Calculated properties

- Mg8ScPt6 in R-3, neutral vacant Mg site (Vac_Mg) (11-fold site), cell size N_atoms = 30: r²SCAN density of electronic states g(E) within roughly 0.4 eV on either side of the Fermi level 0.361 states/eV per atom
- V5MnSi2 in P-4m2, As dopant on a Si site (As_Si), site fraction 1/8: GGA-PBEsol (remark: doubtful: the average over energy may be far from the value at the Fermi level itself, and can even change the other way) density of electronic states g(E) within roughly 0.4 eV on either side of the Fermi level 0.748 states/eV per atom
- NbCo2Al3 in P4/mmm: HISS density of electronic states g(E) within roughly 0.4 eV on either side of the Fermi level 0.275 states/eV per atom
- Sc2In2S in R-3m, neutral O interstitial (O_i), cell size N_atoms = 35: optPBE-vdW density of electronic states g(E) within roughly 0.4 eV on either side of the Fermi level 0.583 states/eV per atom
- Sr3Rh2Zn in R-3c, Ca dopant on a Sr site (Ca_Sr), site fraction 1/12: r²SCAN density of electronic states g(E) within roughly 0.4 eV on either side of the Fermi level 0.428 states/eV per atom
- Zr2Ta2AlC3 in P3m1: r²SCAN+SOC density of electronic states g(E) within roughly 0.4 eV on either side of the Fermi level 0.313 states/eV per atom
- Ge3Si2C in I-4m2: rMS-RPBEl density of electronic states g(E) within roughly 0.4 eV on either side of the Fermi level 0.052 states/eV per atom
- Ni2MnFe in P4/mmm: GGA-PBEsol density of electronic states g(E) within roughly 0.4 eV on either side of the Fermi level 1.299 states/eV per atom, spin polarisation of the electronic states near the Fermi level 23.43 %, largest on-site spin moment 2.319 μB, MAE per atom (> 0 for easy axis) 0.054 meV/atom, MAE per unit volume (positive for easy-axis anisotropy) 0.803 MJ/m³, element-resolved orbital moment for the most magnetic element 0.021 μB
- HfTaNb4N6 in P-6m2, Bi dopant on a Nb site (Bi_Nb) (site 1 of 2), x_Bi = 25%: LDA density of electronic states g(E) within roughly 0.4 eV on either side of the Fermi level 0.272 states/eV per atom
- TiMo3S2Se6 in Cm, P dopant on a S site (P_S) (next to 1 Mo and 2 Ti), site fraction 1/4: HSE06+D3(BJ) density of electronic states g(E) within roughly 0.4 eV on either side of the Fermi level 0.224 states/eV per atom
- La5Pb3Sb in P63/mcm, Sn substituting for Pb, 16.7% Sn: GGA-PBEsol density of electronic states g(E) within roughly 0.4 eV on either side of the Fermi level 0.998 states/eV per atom
- IrNiSe4 in C2/m, neutral vacant Se site (Vac_Se) (next to 2 Ir and 1 Ni), cell size N_atoms = 36: rev-vdW-DF2 density of electronic states g(E) within roughly 0.4 eV on either side of the Fermi level 0.461 states/eV per atom
- MoNi6Al in P4/mmm, neutral Mo on the Al site (Mo_Al), cell size N_atoms = 32: r²SCAN density of electronic states g(E) within roughly 0.4 eV on either side of the Fermi level 0.959 states/eV per atom
- MnCoSn4 in C2/m, Ni dopant on a Co site (Ni_Co), site fraction 1/4: GGA-PBEsol density of electronic states g(E) within roughly 0.4 eV on either side of the Fermi level 0.605 states/eV per atom, spin polarisation of the electronic states near the Fermi level -6.60 %, total magnetic moment per cell 1.861 μB, largest on-site spin moment 3.362 μB
- Nb3Mo9S6As2Se16 in P31m, close pair: r²SCAN+D3(BJ) density of electronic states g(E) within roughly 0.4 eV on either side of the Fermi level 0.370 states/eV per atom, energy of the pair relative to the two isolated defects -0.024 eV
- ZnSbN in Cm, Cd substituting for Zn (site 2 of 2), 1 in 10: rVV10 (remark: doubtful: the average over energy may be far from the value at the Fermi level itself, and can even change the other way) density of electronic states g(E) within roughly 0.4 eV on either side of the Fermi level 0.197 states/eV per atom
- eta-Mn3N2 in I4/mmm, As dopant on a Mn site (As_Mn) (5-fold site), site fraction 1/24: r²SCAN density of electronic states g(E) within roughly 0.4 eV on either side of the Fermi level 0.319 states/eV per atom, spin polarisation of the electronic states near the Fermi level 11.12 %, total magnetic moment per cell 3.943 μB, largest on-site spin moment 3.643 μB
- Pd2As in Cc: r²SCAN density of electronic states g(E) within roughly 0.4 eV on either side of the Fermi level 0.356 states/eV per atom
- TaZn3 in P63/mmc, Nb dopant on a Ta site (Nb_Ta) (site 2 of 2), site fraction 1/12: r²SCAN density of electronic states g(E) within roughly 0.4 eV on either side of the Fermi level 0.313 states/eV per atom
- MgIn2Ga9 in P4/mmm: HSE density of electronic states g(E) within roughly 0.4 eV on either side of the Fermi level 0.322 states/eV per atom
- Ba2TiNbO6 in Fm-3m, Cd dopant on a Ti site (Cd_Ti), site fraction 1/4: HSE density of electronic states g(E) within roughly 0.4 eV on either side of the Fermi level 0.093 states/eV per atom
- Pd9CuIn2 in P4/mmm, neutral vacant In site (Vac_In), cell size N_atoms = 24: GGA-PBEsol density of electronic states g(E) within roughly 0.4 eV on either side of the Fermi level 0.940 states/eV per atom
- Ba2Mg3In4Al in P-4m2: GGA-PBEsol density of electronic states g(E) within roughly 0.4 eV on either side of the Fermi level 0.444 states/eV per atom
- AlIn2Ga3As2Sb4 in C222: HSE12s density of electronic states g(E) within roughly 0.4 eV on either side of the Fermi level 0.335 states/eV per atom
- Sr2Cu4AsSb3 in P-4m2, neutral vacant Cu site (Vac_Cu) (site 3 of 3), cell size N_atoms = 30: GGA-PBEsol density of electronic states g(E) within roughly 0.4 eV on either side of the Fermi level 0.329 states/eV per atom
- Y5Sc3 in P4mm, neutral vacant Sc site (Vac_Sc) (next to 4 Sc and 8 Y), cell size N_atoms = 32: GGA-PBEsol density of electronic states g(E) within roughly 0.4 eV on either side of the Fermi level 1.679 states/eV per atom
- Sr2Rh4CuSb3 in C222: HISS density of electronic states g(E) within roughly 0.4 eV on either side of the Fermi level 0.408 states/eV per atom
- Ta6VC7 in R-3m, W substituting for Ta (site 1 of 3), 5.56% W: rVV10 density of electronic states g(E) within roughly 0.4 eV on either side of the Fermi level 0.369 states/eV per atom
- Sr2Au6Ge3 in P31m, Ag dopant on an Au site (Ag_Au) (3-fold site), site fraction 1/18: r²SCAN+SOC density of electronic states g(E) within roughly 0.4 eV on either side of the Fermi level 0.370 states/eV per atom
- Ti5Sn3 in P63/mcm: r²SCAN density of electronic states g(E) within roughly 0.4 eV on either side of the Fermi level 0.837 states/eV per atom
- VNb2TaO8 in P2/m, Sc substituting for Nb, 1 in 4: HSE density of electronic states g(E) within roughly 0.4 eV on either side of the Fermi level 0.053 states/eV per atom, spin polarisation of the electronic states near the Fermi level 59.30 %, total magnetic moment per cell 6 μB, largest on-site spin moment 1.917 μB
- Nb2CrB2 in P4/mbm: OFR2 density of electronic states g(E) within roughly 0.4 eV on either side of the Fermi level 0.342 states/eV per atom